| crystal | system | method | remark | initial-state shift in Hf 4f core-electron binding energy (ΔCEBE) from its perfect-crystal value, for a single atom 2.9 Å from the defect center [eV] | initial-state shift in Hf 4f core-electron binding energy (ΔCEBE) from its perfect-crystal value, for a single atom 3.0 Å from the defect center [eV] | initial-state shift in Hf 4f core-electron binding energy (ΔCEBE) from its perfect-crystal value, for a single atom 3.2 Å from the defect center [eV] | initial-state shift in Hf 4f core-electron binding energy (ΔCEBE) from its perfect-crystal value, for a single atom 5.4 Å from the defect center [eV] |
|---|---|---|---|---|---|---|---|
| monoclinic hafnia | nearest-neighbor S_{O}–Sc_{Hf} pair, q = +1, 3-fold coordinated O site, host O–Hf bond lengths 2.04–2.14 Å | r2SCAN | such values missed their lab check, which had only other elements | 0.37 | 0.26 | 0.35 | 0.38 |